Formula; Space group; Case; Method; Result
Bi₂O₅Te; Aem2, no. 39; F-on-O substitution, 4c lattice site at (0.21, 0.25, 0.35) in reduced coordinates; r2SCAN+rVV10 with HSE06 band edges; "E(+/-) - E_VBM 2.73 eV; E_CBM - E(+/-) 0.41 eV"
sinoite (Si₂N₂O); -; pair made of an Al-on-Si substitution and a F-on-O substitution; r2SCAN; "lowest obtained energy ΔE_min at 3.34 Å defect spacing and charge 0, measured from the closest-pair configuration 0.84 eV; lowest obtained energy ΔE_min at 3.69 Å defect spacing and charge 0, measured from the closest-pair configuration 0.84 eV; lowest obtained energy ΔE_min at 3.76 Å defect spacing and charge 0, measured from the closest-pair configuration 0.88 eV; lowest obtained energy ΔE_min at 4.0 Å defect spacing and charge 0, measured from the closest-pair configuration 0.89 eV"